Computed values

Task: estimate the HSE06 result for LuMoO4Br in P-1 (+0.8% uniaxial strain along [001]).
Answer: distance from O to its farthest first-shell neighbor 1.810 angstrom and mean lateral strain ε_lat -0.176 %

Task: estimate the r2SCAN+rVV10 result for Sn₂PtS₆ in P3̄1m.
Answer: maximum zone-centre phonon frequency ω_max of the modelled cell 338.1 cm^-1

Task: estimate the PBEsol+SOC result for MgZrAuZn in F4̄3m.
Answer: mean atomic volume 17.7 A^3/atom

Q: What does HSE06 give for BiSbTe₃ in P2₁/m?
A: The calculated band gap is 0.80 eV.